DFT results

According to DFT (r2SCAN), C substituting for Si close to the interface between SiO2 and 4H-SiC(1-100) (0.3 Å into the amorphous SiO2 from interface 1, at a site bonded to 1 C + 3 O) (remark: one site in one model; involves a charge that breaks a bond of the interface's own; the same calculation in HSE06 missed its lab check) has an effective correlation energy U (charge 0) of 4.03 eV.